DFT results

MgPd2As (space group Pnma), (001) surface, 11.2 Å film by DFT (PBEsol) -> density of states within about 0.2 eV of the Fermi level 0.451 states/eV per atom
Rh4Cu (space group I4/m, no. 87) by HSE06 hybrid DFT -> density of states within about 0.2 eV of the Fermi level 0.822 states/eV per atom
NiAg8 (space group I4/mmm, no. 139), (110) facet, 6.0 Å film by DFT-LDA -> density of states within about 0.2 eV of the Fermi level 0.399 states/eV per atom
MgLaNi2P2 (space group P-3m1), (11-20) surface, 4.0 Å film by r2SCAN meta-GGA -> density of states within about 0.2 eV of the Fermi level 0.514 states/eV per atom